Calculated properties

formula, system, theory, "local moment μ_Se (within atomic spheres, t = 14.73 fs) [Bohr magnetons]", "local moment μ_Se (within atomic spheres, t = 34.99 fs) [Bohr magnetons]", "local moment μ_Se (within atomic spheres, t = 59.7 fs) [Bohr magnetons]", "local moment μ_Se (within atomic spheres, t = 100.56 fs) [Bohr magnetons]", "local moment μ_Se (within atomic spheres, t = 142.56 fs) [Bohr magnetons]", "local moment μ_Se (within atomic spheres, t = 190.56 fs) [Bohr magnetons]"
monolayer WSe2, "recoil ejection of Se from the surface, kick 25° from the outward normal at a random open azimuth to the Se atom, which has 3 Se-W bonds to the surface and is outermost, 1.51 nm² cell at 0 K, one trajectory after a recoil of 6.472 eV", r2SCAN molecular dynamics, 0.00, 0.00, 0.10, 0.93, 1.02, 1.07